| Crystal | Symmetry | System | Theory | Remark | Quadrupole coupling eQVzz/h of ⁷⁵As [MHz] | Net spin on the atom (in its Voronoi cell) [electrons] |
|---|---|---|---|---|---|---|
| zinc-blende GaAs | F-43m | defect pair of substitutional oxygen on the arsenic site and substitutional silicon on the arsenic site (O_As–Si_As), charge -1, spin 1/2, about C1 symmetry, nucleus: As with 4 Ga at 2.44 to 2.46 Å, 2.46 Å from the atom with the most spin | PBEsol on HSE06 geometries | this charge is never the stable one | -31.8 | 0.047 |